distorted bare cubic TaN(100) surface, reaction Ta(NMe2)5 → Ta(NMe2)4* + NMe2* (Ta(NMe2)5 = pentakis(dimethylamido)tantalum) at a full inhibitor layer of bis(dimethylamino)dimethylsilane (bound by SiMe2(NMe2)2 → SiC4H12N* + C2H6N*; 1.3 per nm²), cell footprint 1.54 nm², gas pressure set to 10 Pa | transition-state theory on optB88-vdW//r²SCAN+rVV10 (remark: not checked against measurements; a product has no bond to the surface, and might desorb; from a constrained structure, not a true saddle; its electronic state is in doubt; the ideal slab's distortion is peculiar to this cell; with estimated vibrations) | decadic logarithm of the reverse reaction rate constant, k in s⁻¹, at 250 °C: 3.8